Formula, Symmetry, Case, expt., Theory, Remark, Result
tetragonal diplatinum silicide, I4/mmm, "point defect Nb_Si, 1 out of 8", -, HSE06 hybrid DFT, doubtful: it includes the strain energy of another functional's geometry, energy of substitution 2.01 eV
SbBO3, -, "Ti substituting for Sb in a sheet, 1 in 6", -, r2SCAN+D3(BJ), -, cell spin magnetic moment 1 Bohr magnetons; highest spin magnetic moment among all atomic sites 0.643 Bohr magnetons
orthorhombic plumbic oxide, Pnma, "(001) facet, 11.3 Å thick", "bulk PbO2 (β, P42/mnm): optical gap = 1.7 eV", HSE06 hybrid DFT, -, calculated energy gap 1.28 eV
titanium(II) bromide, -, two-dimensional (2D) nanosheet, -, HISS, -, ionisation energy 4.91 eV
NbNiSi2, P4/nmm, -, -, HSE06 hybrid DFT, -, D(E) averaged from about 0.4 eV below to about 0.4 eV above EF 0.253 states/eV per atom; spin polarization near EF -24.78 %; highest spin magnetic moment among all atomic sites 0.546 Bohr magnetons
trigonal In3Ga3AsSb5, P3m1, "neutral point defect Vac_In (site 1 of 3), 36 atoms/cell", -, r2SCAN meta-GGA, -, mean outward displacement of first-shell atoms from the defect site -0.409 Å; largest host-atom relaxation distance 0.485 Å
Pb2SnS2Te, P3m1, "neutral Sn-on-Pb antisite (site 2 of 4), 36-atom cell, from the pure elements", -, rMS-RPBEl, doubtful: it includes the strain energy of another functional's geometry, formation enthalpy 0.18 eV
tetragonal Ti-Nb-Rh compound Ti4Nb4Rh, I4/mmm, "vanadium replacing Nb, 1 out of 12", -, r2SCAN+SOC, -, D(E) averaged from about 0.4 eV below to about 0.4 eV above EF 1.294 states/eV per atom
monoclinic Sr-In compound Sr3In11, C2/m, "point defect Pb_In (10-fold site), 1 out of 22", -, v2-sregTM, -, D(E) averaged from about 0.4 eV below to about 0.4 eV above EF 0.385 states/eV per atom
tetragonal strontium magnesium hydride (SrMg2H6), P4/mmm, "neutral point defect Vac_H (site 3 of 3), 72 atoms/cell", -, DFT-LDA, -, calculated largest energy gap near the Fermi level 1.356 eV; calculated energy gap between occupied and unoccupied states 0.208 eV
cubic Ca-Zn-Sn compound CaZnSn, F-43m, -, -, r2SCAN+SOC, -, D(E) averaged from about 0.4 eV below to about 0.4 eV above EF 0.105 states/eV per atom
monoclinic InGa5Te3Se3, Cm, "two-dimensional (2D) nanosheet, 2L", -, vdW-DF-cx, doubtful, EA 3.82 eV